Calculated properties

* hydroxylated monoclinic HfO2(001), with 7.6 bridging OH per nm², band of the antisymmetric Hf-O stretch of O bonded to three Hf (the 2nd highest in wavenumber of 3 such; one mode per cell) at the reacting site before the step O-H* + (O)2HfCl2* → (O)3HfCl* + HCl (earlier: HfCl4 binds at O-H and loses Cl as HCl, then the grafted group loses Cl as HCl to another O-H; one surface proton had also moved), 1.1 nm² cell: r2SCAN+rVV10 mean internuclear distance r of the bonds taking part in the stretch 2.036 Å, Cartesian interatomic force constant along the bond 11.3 eV/Å², proportion of the band due to the named motion 58 %
* OH-terminated amorphous SiO₂ (4.1 OH nm⁻²), band of the O-H stretch of hydrogen-bonded OH bonded to Si (the higher in wavenumber of 2 such; 2 modes per cell) at the reacting site before the step O-H* + (O)2Hf(C5H5)(NMe2)* → (O)3Hf(C5H5)* + HNMe2 (earlier: HfCp(NMe2)3 binds at O-H and loses NMe2 as HNMe2, then the grafted group loses NMe2 as HNMe2 to another O-H), 1.5 nm² surface cell: PBEsol (remark: one small patch, and a learned potential made the glass) mean internuclear distance r of the bonds taking part in the stretch 0.990 Å
* bare molybdenum (110) substrate, band of the antisymmetric W-C stretch of C bonded to O and W (one mode per cell) at the reacting site after the step W(CO)6 → W(CO)5* + CO*, 1.1 nm² surface cell: r2SCAN+rVV10 (remark: the product may have lower forms) mean internuclear distance r of the bonds taking part in the stretch 2.038 Å, Cartesian interatomic force constant along the bond 8.0 eV/Å², proportion of the band due to the named motion 46 %
* OH-terminated amorphous InGaZnO₄ (6.9 OH nm⁻²), band of the O-H stretch of hydrogen-bonded OH bonded to Ga and In (one mode per cell) at the reacting site after the step O-GaMe2* + H2O → O-GaMe(OH)* + CH4 (earlier: GaMe3 binds at O-H and loses Me as CH4), 1.2 nm² surface cell: rev-vdW-DF2 (remark: one small patch, and a learned potential made the glass; the product may have lower forms) mean internuclear distance r of the bonds taking part in the stretch 0.992 Å
* (1-102)-oriented α-Al₂O₃ with a hydroxylated surface (4.1 terminal and 4.1 bridging OH sites/nm²), band of the Si-O stretch of O bonded to Al and Si (mixed with the Al-O stretch of O bonded to Al and Si; one mode per cell) at the reacting site after the step O-H* + SiMe3(NMe2) → O-SiMe3* + HNMe2, 1.2 nm² surface cell: rev-vdW-DF2 (remark: the product may have lower forms) mean internuclear distance r of the bonds taking part in the stretch 1.655 Å
* Cl-covered Si(001)-2×1, band of the symmetric Si-Cl stretch of Cl bonded to Si (mixed with the Ge-Si stretch of Si bonded to three Cl and Ge; one mode per cell) at the reacting site after the step SiCl2(g) + Cl* → SiCl3* (at a surface Ge atom next to Si), 2.4 nm² cell: r2SCAN+rVV10 (remark: the product may have lower forms) mean internuclear distance r of the bonds taking part in the stretch 2.036 Å, Cartesian interatomic force constant along the bond 15.2 eV/Å², proportion of the band due to the named motion 71 %
* amorphous Si3N4 with 4.3 F and 4.3 NH per nm², band of the Si-F stretch of F bonded to Si (the higher in wavenumber of 2 such; one mode per cell), 1.2 nm² surface cell: r2SCAN+rVV10 (remark: one small patch, and a learned potential made the glass) mean internuclear distance r of the bonds taking part in the stretch 1.585 Å, Cartesian interatomic force constant along the bond 30.9 eV/Å², proportion of the band due to the named motion 80 %
* bare Ru(0001), band of the C-H stretch of CH bonded to two C and Ru (the lower in wavenumber of 2 such; 4 modes per cell) at the reacting site after the step RuCp2 → Ru(C5H5)* + C5H5*, 1.0 nm² cell: PBEsol (remark: the product may have lower forms) mean internuclear distance r of the bonds taking part in the stretch 1.095 Å
* bare iridium (111) substrate, band of the Ir-H stretch of IrH bonded to 9 Ir (one mode per cell) at the reacting site after the step GeH4 → GeH3* + H*, 1.0 nm² surface cell: rev-vdW-DF2 (remark: the product may have lower forms) mean internuclear distance r of the bonds taking part in the stretch 1.607 Å